formula & symmetry & functional & onset of direct absorption at 1 per μm [eV] & theoretical onset above band gap [eV] & onset of direct absorption at 10 per μm [eV] & direct absorption at 589 nm [per μm] & efficiency of an ideal solar cell 0.5 μm thick by direct absorption [%] \\
\hline
Li3V2(PO4)3 & P21/c & r²SCAN+U shifted to the HSE06 gap & 3.20 & 0.08 & 5.20 & 0.00 & 2.5 \\
LaNpBr$_6$ & P$\bar{6}$, no. 174 & r²SCAN+rVV10 shifted to the HSE06 gap & 3.86 & 0.08 & 5.88 & 0.00 & 0.1 \\